Calculated properties

Formula  Symmetry  Case  Theory  Remark  Result
trigonal Sn4TiS4Se6  P3m1  (0001) biaxial strain, ε = +1.5%  LDA  -  E_strain 3.979 meV atom⁻¹; mean in-plane stress (negative in compression) 1.802 GPa
rhombohedral Sn2Ge2SSe3  R3m  uniaxial [11-20] strain of -0.75%  r²SCAN  -  E_strain 0.206 meV atom⁻¹; uniaxial stress σ (positive in tension) -0.330 GPa
rhombohedral AuSiAs  R3m  uniaxial [11-20] strain of -3%  r2SCAN+SOC  -  E_strain 6.978 meV atom⁻¹; uniaxial stress σ (positive in tension) -3.390 GPa
orthorhombic AlBN2  Pmc2_1  -3.6% biaxial strain parallel to (100), zero out-of-plane strain  r²SCAN  -  E_strain 52.98 meV atom⁻¹; mean in-plane stress (negative in compression) -30.81 GPa
trigonal K3HCl2  P-3m1  uniaxial [11-20] strain of -1.5%  PBEsol  -  E_strain 0.392 meV atom⁻¹; uniaxial stress σ (positive in tension) -0.301 GPa
rhombohedral Ga2NP  R3m  (0001) biaxial strain, ε = +3%  HSE06  -  E_strain 22.02 meV atom⁻¹; mean in-plane stress (negative in compression) 6.720 GPa
monoclinic NiTi  P2_1/m  uniaxial [100] strain of +1%  PET-OMAD-S (machine-learned potential)  -  E_strain 0.108 meV atom⁻¹; uniaxial stress σ (positive in tension) 0.907 GPa
trigonal AgAlS2  P3m1  (11-20) biaxial strain, ε = -1.6%  SOGGA  -  E_strain 5.316 meV atom⁻¹; mean in-plane stress (negative in compression) -2.961 GPa
rhombohedral ZnMg3S3Se  R3m  (11-20) biaxial strain, ε = +0.5%  r2SCAN+D4  -  E_strain 0.375 meV atom⁻¹; mean in-plane stress (negative in compression) 0.535 GPa
trigonal Be6S5O  P31m  (0001) biaxial strain, ε = +0.8%  mBEEF  -  E_strain 1.272 meV atom⁻¹; mean in-plane stress (negative in compression) 2.117 GPa
hexagonal CsRbLa2O4  P-6m2  (0001) biaxial strain, ε = +3%  r²SCAN  -  E_strain 21.18 meV atom⁻¹; mean in-plane stress (negative in compression) 5.320 GPa
orthorhombic TaNbBi2  Pmm2  (010) biaxial strain, ε = +1%  HISS  -  E_strain 0.950 meV atom⁻¹; mean in-plane stress (negative in compression) 1.109 GPa
trigonal BaSi2  -  ε = +2.4% along [0001], all other strain components zero  HSE06  doubtful  E_strain 3.797 meV atom⁻¹
rhombohedral Pt6SnPb5  R32  (0001) biaxial strain, ε = -0.75%  PET-MAD-S 1.6 (machine-learned potential)  -  E_strain 1.336 meV atom⁻¹; mean in-plane stress (negative in compression) -1.262 GPa
monoclinic Cu2HgGeS2Te2  C2  (010) biaxial strain, ε = +1%  PBEsol  -  E_strain 0.974 meV atom⁻¹; mean in-plane stress (negative in compression) 0.649 GPa
CsRb3H4Se4  P1  -1% uniaxial strain along [100]  PBEsol  -  E_strain 0.267 meV atom⁻¹; uniaxial stress σ (positive in tension) -0.301 GPa
SeO2  P42/mbc  +2.25% shear strain between [110] and [001]  r2SCAN+D3(BJ)  -  E_strain 0.219 meV atom⁻¹; shear stress component 0.209 GPa
triclinic InPS3Se  P1  uniaxial [001] strain of +1.5%  PBEsol  -  E_strain 0.503 meV atom⁻¹; uniaxial stress σ (positive in tension) 0.442 GPa
tetragonal AlBAs2  P-4m2  (100) biaxial strain, ε = -2%  WC  -  E_strain 10.60 meV atom⁻¹; mean in-plane stress (negative in compression) -4.673 GPa
Ti2SiC  P4/mmm  +1% uniaxial strain along [100]  SevenNet-l3i5 (machine-learned potential)  -  E_strain 0.549 meV atom⁻¹; uniaxial stress σ (positive in tension) 1.299 GPa
rhombohedral MgCN2  R-3m  (11-20) biaxial strain, ε = +1%  PET-MAD-S 1.6 (machine-learned potential)  -  E_strain 1.890 meV atom⁻¹; mean in-plane stress (negative in compression) 2.750 GPa
InGaTe2  I4/mcm  -1.5% uniaxial strain along [100], other dimensions held  r²SCAN  -  E_strain 1.125 meV atom⁻¹; uniaxial stress σ (positive in tension) -0.589 GPa
In5As2Sb3  Imm2  -3% biaxial strain in the (001) plane  PET-OMat-S (machine-learned potential)  -  E_strain 10.81 meV atom⁻¹; mean in-plane stress (negative in compression) -1.789 GPa
ε-InSe  -  uniaxial [11-20] strain of +1.5%  rVV10  -  E_strain 1.025 meV atom⁻¹; uniaxial stress σ (positive in tension) 0.691 GPa